compound & symmetry & functional & result \\
\hline
NaLa$_2$TlSeS$_3$ & Pm & PET-OMat-S (machine-learned potential) & shear modulus (VRH average) 19.34 GPa; Young's modulus (Voigt–Reuss–Hill average) 49.30 GPa; ω$_{max}$(Γ) of the simulation cell 236.0 cm^-1; excess enthalpy over a mechanical mixture of P2/m NaLa$_2$TlSe$_4$ and P2/m NaLa$_2$TlS$_4$ 4.007 meV per atom; ν$_{VRH}$ 0.274; aggregate compressional wave velocity V$_P$ 3.572 km s⁻¹ \\
ordered Cd$_{0.25}$Zn$_{0.125}$Hg$_{0.625}$S$_{0.75}$Se$_{0.25}$ & P1 & Stillinger-Weber (force field) & shear modulus (VRH average) 27.01 GPa; Young's modulus (Voigt–Reuss–Hill average) 71.08 GPa; ω$_{max}$(Γ) of the simulation cell 400.4 cm^-1; excess enthalpy over a mechanical mixture of Cm CdZn$_3$S$_3$Se and Cm CdHg$_3$S$_3$Se 6.935 meV per atom; ν$_{VRH}$ 0.316; aggregate compressional wave velocity V$_P$ 3.837 km s⁻¹ \\